First-principles data

B3LYP-D4/C-PCM with 12 explicit outer waters run on [Co(H₂PO₄)₃(H₂O)₃]⁻ in aqueous solution, octahedral, quartet, ligand bound by 3 phosphoryl O, protonated at phosphoryl O ×6; ligand, in any protonation state: phosphate finished: average bond distance between Co and the phosphoryl O of the ligand = 2.126 Å, average Co–O distance to the coordinated water molecules = 2.141 Å, count of donated hydrogen bonds to outer-sphere water = 6, number of hydrogen bonds accepted from outer-sphere water molecules = 9